Computed values

- cubic HfV₄W [F-43m]: DFT (PBEsol) bulk modulus 203 GPa
- tetragonal AuCFeSc₂ [P4/mmm], at p = 4 GPa: hybrid DFT (HSE06) calculated band gap 0.00 eV
- zinc-blende BeS [F-43m], +2% uniaxial strain along [001], other dimensions held: M06-SX calculated band gap 4.13 eV [observed: unstrained BeS (F-43m): band gap 5.5 eV]
- monoclinic CaHf₂O₇Zr [C2], (001) plane strained biaxially by +1%: hybrid DFT (HSE06) volume 15.6 Å³ per atom